- Sr2Ni4Mg3Zn3 (Cmmm): WC N(E) within ~0.4 eV of EF 0.518 states/eV per atom
- cubic Cu2Ti (Fd-3m), substitutional tantalum on the titanium site (Ta_{Ti}), 1 in every 8 substituted: PBEsol ΔE_sub 0.50 eV
- hexagonal Se2TeZn3 (P6_3mc): PET-OMat-S (machine-learned potential) bulk modulus B 50 GPa
- YRu2CP (Cmcm), (100) surface, 3.7 Å film: HSE06 E_vac − EF 4.27 eV
- monoclinic MoO8WZr (Cm): OFR2 (remark: doubtful: it relaxed to a cell whose proportions differ from the given one's by over 8%) hole effective mass (harmonic mean over directions) 1.919 m0, median optical transition energy E_med 6.426 eV
- (010)-oriented orthorhombic Hf3Pt2Sc surface (Pmc2_1), 8.1 Å slab: HSE06 (remark: doubtful: it includes the strain energy of another functional's geometry) surface energy σ 2.15 J/m^2
- cubic Cu4ZnZr (F-43m), neutral zirconium-on-copper antisite (Zr_{Cu}), 24-atom simulation cell: PBEsol N(E) within ~0.4 eV of EF 0.483 states/eV per atom
- rhombohedral Cd3Se4Te4Zn5 (R3m), substitutional bromine on the selenium site (Br_{Se}) (site 2 of 4), 8.33% Br doping: HSE06 (remark: doubtful) theoretical largest energy gap near the Fermi level 0.644 eV
- (010)-oriented orthorhombic Ag3F2S surface (Immm), 9.8 Å slab: optB88-vdW (remark: doubtful: it includes the strain energy of another functional's geometry) surface energy σ 0.49 J/m^2
- trigonal Hf2SSe7Ti2 (P3m1), neutral sulfur-on-selenium antisite (S_{Se}) (site 5 of 7), vs. pure elements, 36 atoms/cell: r²SCAN+D3(BJ) formation energy E_f -0.53 eV
- (110)-oriented tetragonal CoPt2 surface (I4/mmm), 3.8 Å slab: PET-OMat-S (machine-learned potential) surface energy σ 2.11 J/m^2
- (100)-oriented tetragonal Br4Cs2I2Sn surface (I4/mmm), 4.0 Å slab: r²SCAN surface energy σ 0.11 J/m^2
- Ca3Mg4La (P4/mmm), neutral La-on-Mg antisite (next to 4 Ca and 4 La), 32-atom cell, from the pure elements: optB88-vdW (remark: doubtful: it includes the strain energy of another functional's geometry) formation energy E_f 0.57 eV
- monoclinic SSiTe (P2_1/c): r²SCAN+rVV10 (remark: doubtful: it includes the strain energy of another functional's geometry) enthalpy of formation -0.42 eV per atom
- MgPb2SnSe4 (C2/m): PET-MAD-S 1.6 (machine-learned potential) mean atomic volume 26.8 Å³/atom
- (11-20)-oriented rhombohedral CdSe4TeZn4 surface (R3m), 8.2 Å slab: SOGGA valence band maximum below the vacuum level 5.44 eV
- tetragonal ordered In0.5Al0.5Sb (P-4m2), neutral indium vacancy (V_{In}), vs. pure elements, 32 atoms/cell: PBEsol (remark: doubtful) formation energy E_f 1.97 eV
- corundum-type O3V2, substitutional magnesium on the vanadium site (Mg_{V}), 1 in every 16 substituted: TASK N(E) within ~0.4 eV of EF 0.534 states/eV per atom, spin polarization around the Fermi energy 100 %, M_tot per cell 29 μ_B, largest on-site spin moment 2.066 μ_B
- cubic CdNi4Pr (F-43m), substitutional indium on the cadmium site (In_{Cd}), 1 in every 4 substituted: BEEF-vdW (remark: doubtful: it includes the strain energy of another functional's geometry) ΔE_sub -1.79 eV
- trigonal P2Rh2Sr (P3_221), substitutional iron on the rhodium site (Fe_{Rh}) (site 2 of 2), 1 in every 12 substituted: r²SCAN ΔE_sub 1.37 eV
- tetragonal CuRh9Ti2 (P4/mmm), neutral interstitial hydrogen (H_{i}), 48-atom simulation cell: r²SCAN maximum host-atom displacement 0.028 angstrom
- orthorhombic B4Ta2Ti (Immm), substitutional tungsten on the tantalum site (W_{Ta}), 1 in every 10 substituted: SOGGA N(E) within ~0.4 eV of EF 0.218 states/eV per atom
- Sc2HfIn3 (P4/mmm), (110) surface, 4.5 Å film: r²SCAN E_vac − EF 3.73 eV
- monoclinic AlGaIn6N8 (Pm), neutral nitrogen vacancy (V_{N}) (site 1 of 8), vs. pure elements, 32 atoms/cell: PBEsol formation energy E_f 2.10 eV
- monoclinic Pt2S2Se4Sn (C2/m), two-dimensional crystal, 2-layer: HSE06+D3 valence band maximum below the vacuum level 6.19 eV
- LaRuIrB2 (I-4m2), (100) surface, 5.9 Å film: r²SCAN+SOC E_vac − EF 4.07 eV
- triclinic GeNb2Si5Ta (P1): r²SCAN S-wave velocity of the polycrystalline material 4.500 km s⁻¹, elastic Debye temperature θD 601.7 K
- ThPo2Br2 (C2/m), (001) surface, 20.2 Å film: PET-MAD-S 1.6 (machine-learned potential) surface energy σ 0.07 J/m^2
- orthorhombic Ba2O7SrTi2 (Cmmm): rigid-ion Morse (force field) bulk modulus B 125 GPa
- tetragonal CoGe4Ir (P4/mmm), substitutional indium on the iridium site (In_{Ir}), 1 in every 4 substituted: r²SCAN N(E) within ~0.4 eV of EF 0.364 states/eV per atom
- (010)-oriented monoclinic Al3As3InSb surface (Cm), 10.4 Å slab: HSE06 EA 4.18 eV
- tetragonal CuGaMg2S4 (I-42m): r²SCAN lattice constant a 5.493 angstrom, c-axis lattice parameter 10.92 angstrom